Calculated properties

Within HSE06, the Ta–Mg complex (Ta_Hf–Mg_Hf) in orthorhombic HfO₂ (No. 29) (charge 0, spin 1/2, about C1 symmetry, nucleus: O with 3 Hf at 2.01 to 2.22 Å, 2.58 Å from the atom with the most spin) (remark: this charge is never the stable one; the electron may be partly the host's own) is found to have an isotropic part of the ¹⁷O hyperfine tensor of -13.0 MHz, an A_dip(¹⁷O) (A∥ = A_iso + 2A_dip) of -11.9 MHz, an e²qQ/h for ¹⁷O of 1.91 MHz, a quadrupole asymmetry parameter of 0.57, a site spin magnetisation (Voronoi-cell integration) of 0.067 electrons and a PAW-sphere s spin population of the atom of 0.002 electrons.
Within PBEsol on HSE06 geometries, the H–Y complex (Hᵢ–Y_Ti) in anatase TiO₂ (No. 141) (charge +1, spin 1/2, about Cs symmetry, nucleus: O with 3 Ti at 1.92 to 1.99 Å, 2.69 Å from the atom with the most spin, mean of 2 alike) (remark: a lower, rearranged state exists) is found to have an isotropic part of the ¹⁷O hyperfine tensor of -7.64 MHz, an A_dip(¹⁷O) (A∥ = A_iso + 2A_dip) of -10.1 MHz and a site spin magnetisation (Voronoi-cell integration) of 0.064 electrons.